## HfRh4Al3 [R-3m], (10-11) surface, ending in half a plane of Al over Rh and Al
r²SCAN results
direction-averaged surface stress (tensile positive): 2.2 N/m

## Bi₂Ca₃Te₆ (0001) [R3̄m], outermost layer Te, subsurface Bi
r²SCAN+rVV10 results
surface formation energy: 0.1 J m-2